Computed values

Formula & Symmetry & System & Theory & Result & measured \\
\hline
HfZr2GeO8 & I-4 & temperature: 300 & Boltzmann equation in PET-MAD, on a structure that the potential relaxed and DFT didn't & κ$_{C}$/(κ$_{P}$ + κ$_{C}$) at 300 K (phonon BTE, ML potential) 14.71 %; four-phonon scattering rate normalized to the total rate for heat-carrying phonons at 300 K (BTE with MLP force constants) 7.7 %; phonon MFP at 50% of cumulative κ$_{L}$ at 300 K from the Boltzmann transport equation with an MLIP 5.7 nm; κ$_{lat}$ (a axis, 300 K, MLIP-BTE) 3.71 W/m-K; bb component of the lattice thermal conductivity tensor at 300 K (BTE with MLIP force constants) 3.71 W/m-K; κ$_{L}$,c(300 K) from MLIP + phonon BTE 2.21 W/m-K & - \\
Ge$_{2}$SSe & Pmc2$_{1}$ & temperature: 300 & r²SCAN+rVV10 & largest eigenvalue of κ$_{lat}$ (r2SCAN, phonon BTE, T = 300 K) 9.53 W/m-K; κ$_{L}$ (avg., isotopically pure, 300 K, r2SCAN-BTE) 5.06 W/m-K; relative weight of four-phonon processes in the scattering of heat-conducting phonons at 300 K (r2SCAN Boltzmann transport) 10.2 %; Λ$_{50}$ at 300 K (phonon BTE, r2SCAN) 28.1 nm; lattice thermal conductivity along the a axis at 300 K from the Boltzmann transport equation with r2SCAN 9.53 W/m-K; r2SCAN lattice thermal conductivity κ$_{L}$ in the b direction at 300 K from the phonon Boltzmann equation 3.39 W/m-K & - \\
BaTe$_{3}$Tl$_{4}$ & I4/mcm & - & r²SCAN+rVV10 & volume per atom 34.8 Å3/atom & - \\
GeN$_{4}$SiZn$_{2}$ & P2$_{1}$ & - & DFT-r2SCAN & lattice thermal conductivity along the a axis at 300 K from the Boltzmann transport equation with r2SCAN 43.96 W/m-K; r2SCAN lattice thermal conductivity κ$_{L}$ in the b direction at 300 K from the phonon Boltzmann equation 53.13 W/m-K; lattice thermal conductivity along the c axis at 300 K (BTE, r2SCAN) 45.94 W/m-K; Λ$_{50}$ at 300 K (phonon BTE, r2SCAN) 538.6 nm; κ$_{L}$ (avg., isotopically pure, 300 K, r2SCAN-BTE) 50.28 W/m-K; relative weight of four-phonon processes in the scattering of heat-conducting phonons at 300 K (r2SCAN Boltzmann transport) 3.5 % & - \\
BiSnTe & P-3m1 & - & DFT-r2SCAN & volume per atom 32.9 Å3/atom & - \\
GaHNi$_{3}$ & Pm-3m & - & DFT-r2SCAN & D$_{calc}$ 8.88 g/cm³; energy above the lowest-energy combination of other phases -32 meV/atom; cohesive energy (E$_{coh}$) 4.12 eV/atom; total density of states (TDOS) at E$_{F}$ 0.26 per eV per atom & - \\
CdCs$_{2}$GeTe$_{4}$(110) surface & I-42m & - & r²SCAN+rVV10 & ionization potential (IP) 3.15 eV & - \\
PbTe3 & P4/mmm & - & r²SCAN+rVV10 & width of the photon-energy range with indefinite permittivity 0.00 eV; CIELAB chroma C*$_{ab}$ 7; CIE 1976 lightness (L*) 87; a* -5; b* (yellowness/blueness) -5; minimum plasma energy over polarizations 7.52 eV & - \\
rock-salt ScS & Fm-3m & - & DFT-PBEsol & D$_{calc}$ 3.75 g/cm³; energy above the lowest-energy combination of other phases 19 meV/atom; total density of states (TDOS) at E$_{F}$ 0.50 per eV per atom & density = 3.66 g/cm³ (x-ray) \\
Ir$_{2}$Se$_{4}$Zn & Fd-3m & - & DFT-HSE06 & calculated band-gap energy 1.64 eV & - \\
orthorhombic SnTi$_{3}$ & - & - & DFT-r2SCAN & electron group velocity at the Fermi surface 2.00 10⁵ m/s & - \\
B$_{6}$Ba$_{6}$O$_{18}$SrZr & R-3 & - & DFT-HSE06 & calculated minimum direct band gap 5.93 eV & - \\
spinel In$_{2}$MnO$_{4}$ & - & - & r²SCAN+U & volume per atom 13.2 Å3/atom & - \\
PbSn2O6 & P21/c & carriers: electrons, level: amset-hse06, length: 40, thickness: 5, oxide: 1.5, gates: 1, supply: 1, off: -10 & DFT-HSE06 & NMOS subthreshold slope 64 mV per decade; DIBL of the nFET 24 mV/V; electron mobility μ$_{e}$ in the channel direction 281 cm²/Vs; polar optical phonon scattering rate of channel electrons 33.3 per ps & - \\
NiO$_{6}$Pt$_{2}$ & C2/c & temperature: 300, grain: 50 & r²SCAN+U & phonon thermal conductivity κ$_{ph}$ in the direction where it is highest, from the Boltzmann equation with r2SCAN+U at 300 K 40.94 W/m-K; average κ$_{L}$ at 300 K without isotope scattering (r2SCAN+U, phonon BTE) 37.62 W/m-K; 4-phonon to total scattering rate ratio τ$_{4ph}$⁻¹/τ$_{tot}$⁻¹ for heat-carrying modes (phonon BTE, r2SCAN+U, 300 K) 2.0 %; MFP above which phonons contribute half of κ$_{L}$ at 300 K from the Boltzmann transport equation with r²SCAN+U 298.2 nm; κ$_{L}$ along a at 300 K (BTE, r2SCAN+U) 40.56 W/m-K; lattice thermal conductivity along the b axis at 300 K (BTE, r2SCAN+U) 31.38 W/m-K & - \\
Bi$_{2}$S$_{2}$Se & Pnma & gap: own, wavelength: 365, period: 100, width: 30, height: 150 & Meep, on r²SCAN & 365 nm extinction ratio as a wire-grid polarizer 47.5 dB; wire-grid polarizer transmittance at 365 nm 60 % & - \\
(B4P5H20)(BF4) & P1 & - & DFT-r2SCAN & magnetic moment per atom 0.00 Bohr magnetons per atom & - \\
Ti2VMo2C4 & P-3m1 & - & DFT-PBEsol & ΔE$_{f}$ -0.60 eV/atom & - \\
Ba2Ge & Fm-3m & temperature: 300 & DFT-r2SCAN & largest eigenvalue of κ$_{lat}$ (r2SCAN, phonon BTE, T = 300 K) 2.24 W/m-K; κ$_{L}$ (avg., isotopically pure, 300 K, r2SCAN-BTE) 2.25 W/m-K; relative weight of four-phonon processes in the scattering of heat-conducting phonons at 300 K (r2SCAN Boltzmann transport) 9.9 %; Λ$_{50}$ at 300 K (phonon BTE, r2SCAN) 32.7 nm; lattice thermal conductivity along the a axis at 300 K from the Boltzmann transport equation with r2SCAN 2.24 W/m-K; r2SCAN lattice thermal conductivity κ$_{L}$ in the b direction at 300 K from the phonon Boltzmann equation 2.24 W/m-K & - \\
Cs5KTi2O7 & Pc & (110) surface & DFT-r2SCAN & surface energy σ 0.34 J/m^2 & - \\
B$_{3}$NdO$_{6}$ & C2/c & - & DFT-PBEsol & ΔE$_{f}$ -2.80 eV/atom & - \\
P$_{4}$Ru & C2/c & - & DFT-r2SCAN & ΔE$_{f}$ -0.51 eV/atom & - \\
SbSn$_{4}$ & P-3m1 & - & DFT-r2SCAN & magnetic moment per atom 0.00 Bohr magnetons per atom & - \\
CaPt3O6 & Cmmm & - & DFT-r2SCAN & D$_{calc}$ 10.09 g/cm³; energy above the lowest-energy combination of other phases -37 meV/atom; cohesive energy (E$_{coh}$) 4.86 eV/atom & - \\